{"compound": "Sc2Hf2Sn2N", "space_group": "I4/mmm", "method": "r²SCAN", "shear elastic modulus [GPa]": 46.0, "Young's modulus of elasticity [GPa]": 121, "negative ratio of transverse to axial strain": 0.31, "crystallographic density Dx [g/cm³]": 8.12, "bulk modulus (K) [GPa]": 107, "A^U": 0.91}